Simulation summary

According to PBEsol on r2SCAN geometries, Mo interstitial migration in trinickel silicide (Ni$_{3}$Si) (Pm$\bar{3}$m, cubic) (remark: not checked against measurements) has a barrier to long-range 3D migration of 1.59 eV and a highest saddle-point energy along the Mo diffusion path relative to bulk Mo of 6.49 eV.
At the optB86b-vdW on r2SCAN geometries level, In interstitial migration in Ti$_{2}$AlC (P6$_{3}$/mmc, hexagonal) (remark: not checked against measurements) shows a migration barrier within the (001) plane of 0.77 eV, an upper-bound activation energy for migration in three dimensions of 9.01 eV and a highest saddle-point energy along the In diffusion path relative to bulk In of 1.64 eV.
At the RPBE on r2SCAN geometries level, Ni migration by the interstitial mechanism in TaN (P-62m) (remark: not checked against measurements) shows a migration barrier E$_{m}$ (∥ [001]) of 1.70 eV and a barrier to long-range 3D migration of 2.59 eV.
At the r²SCAN level, diffusion of the pair of substitutional Si and a vacancy on Al sites in bulk θ-CuAl2 (remark: this method missed its lab check) shows a migration energy barrier of 0.75 eV.
According to RPBE, diffusion of the pair of substitutional Ru and a vacancy on Rh sites along the Σ5 (310)[001] symmetric tilt grain boundary in CsCl-type RhAl (remark: not checked against measurements) has a ΔE$_{m}$ ([001]) of 2.27 eV, a ΔE$_{m}$ ([1$\bar{3}$0]) of 4.30 eV, a lowest activation energy for migration along the boundary minus that in the bulk of -1.49 eV and a migration barrier in the easiest direction minus the bulk's, plus the segregation energy of -1.67 eV.